{"formula": "CdSnSb2(102) slab", "sg": "P-4m2", "xc": "r²SCAN+rVV10", "surface energy σ [J m⁻²]": 0.55}
{"formula": "Nb3Ni(111) slab", "sg": "Pm-3n", "case": "nonmagnetic calculation", "xc": "DFT-r2SCAN", "surface energy σ [J m⁻²]": 2.43}
{"formula": "Mg4Ti3VN8", "sg": "R-3m", "case": "(01-12) surface", "xc": "DFT-r2SCAN", "surface energy σ [J m⁻²]": 1.10}
{"formula": "In4W8O27(001) slab", "sg": "Cmm2", "xc": "DFT-r2SCAN", "surface energy σ [J m⁻²]": 0.43}